With r2SCAN with HSE06 band edges, we obtain for YGa6 on a Si(001) substrate (remark: this method failed its lab check) a ΦBn of 0.18 eV and a ΦBp of 0.94 eV. With r2SCAN+rVV10 with HSE06 band edges, we obtain for Pd(001) on CaTiO3(001) (orthorhombic perovskite structure) a ΦBn of 0.76 eV. Calculations on hexagonal C(0001)/cubic SrN2O6(111) with r2SCAN+rVV10 with HSE06 band edges (remark: this method failed a lab check: a barrier's change between two metals on one substrate) yield a ΦBn of 0.70 eV and a ΦBp of 5.09 eV. Calculations on 1L-SnSe2 on a HfTe2 electrode with r2SCAN+rVV10 with HSE06 band edges (remark: this method failed a lab check: a barrier's change between two contacts, against spectra) yield a ΦBn of 0.212 eV and a ΦBp of 1.223 eV. Calculations on tetragonal CoPt(001)/cubic perovskite RbGeI3(100) with r2SCAN+rVV10 with HSE06 band edges (remark: this method failed a lab check: a barrier's change between two metals on one substrate) yield a ΦBn of 0.06 eV and a ΦBp of 0.29 eV. Calculations on hexagonal Sm(0001)/monoclinic AlNbO4(001) with r2SCAN+rVV10 with HSE06 band edges (remark: this method failed a lab check: a barrier's change between two metals on one substrate; 4f levels left out) yield a ΦBn of 0.31 eV and a ΦBp of 4.81 eV. Calculations on CaCu5-type YCo5(0001)/SiO2(101) [P4_12_12] with r2SCAN+rVV10 with HSE06 band edges (remark: this method failed a lab check: a barrier's change between two metals on one substrate) yield a ΦBn of 1.92 eV and a ΦBp of 5.64 eV. Calculations on a Na(110) coating on NaF(001) with r2SCAN+rVV10 with HSE06 band edges yield a ΦBn of 1.88 eV. With r2SCAN+rVV10 with HSE06 band edges, we obtain for 3C-Ag(100)/trigonal CaSb2O6(10-12) (remark: this method failed a lab check: a barrier's change between two metals on one substrate) a ΦBn of 1.28 eV and a ΦBp of 3.52 eV. Calculations on Cd(0001) on La2SiO5(100) (X1 oxyorthosilicate structure) with r2SCAN+rVV10 with HSE06 band edges yield a ΦBn of 2.53 eV. With r2SCAN meta-GGA, we obtain for Bi_Si substitutional defect at the C54 TiSi2(010)/Si(001) interface (1.35×10¹⁴ atoms/cm²) (remark: an idealized interface; this method failed its lab check) an electron Schottky barrier height of 0.18 eV and a φB,p of 0.60 eV. With r2SCAN with HSE06 band edges, we obtain for PtGe on a GaN(000-1) substrate (remark: this method failed its lab check) a ΦBn of 0.99 eV and a ΦBp of 2.16 eV.